Calculations on an O vacancy near the interface of amorphous ZrO2 on amorphous SiO2 (0.6 Å into the amorphous ZrO2 from interface 2, at a site bonded to 1 Si + 2 Zr) with HISS (remark: one site in one model; one charge is only metastable; the glass itself may hold the carrier; the defect moves or rebonds away from this site; a nearby site is lower; a lower state of another sort isn't counted; a lower structure may be missing; the same calculation in HSE06 missed its lab check) yield a +2/+1 CTL referenced to the VBM of amorphous ZrO$_2$ of 6.82 eV.
With HSE06, we obtain for an O vacancy with added H near the interface of amorphous ZrO2 on amorphous Al2O3 (0.1 Å into the amorphous Al2O3 from interface 1) (remark: one site in one model; the passivant doesn't stay bonded at the defect; includes a wider rearrangement of the stack; its depth differs with its charge; this method missed its lab check) a +3/+1 CTL referenced to the VBM of amorphous ZrO$_2$ of 3.39 eV.